{"compound": "InGaZnO4 (amorphous)", "system": "Ga atom (bonded to 4 O at 1.85 to 1.86 Å), defect-free, quenched sample 2", "method": "r2SCAN meta-GGA", "remark": "such values missed their lab check; a learned potential made the glass", "⁷¹Ga quadrupole coupling C_Q (eQV_zz/h) [MHz]": 20.7, "electric field gradient asymmetry parameter": 0.53}
{"compound": "Ga2O3 (amorphous)", "system": "Ga atom (bonded to 5 O; 3.48 Å from the defect) at an O vacancy holding two H (charge +2; as one H on metal and a hydroxyl; the missing O was bonded to 3 Ga; nearest metals Ga at 1.8 Å, Ga at 1.9 Å, Ga at 2.4 Å, Ga at 3.1 Å and Ga at 3.5 Å)", "method": "LAK on r2SCAN geometries", "remark": "such values missed their lab check; a learned potential made the glass", "⁷¹Ga quadrupole coupling C_Q (eQV_zz/h) [MHz]": -16.7}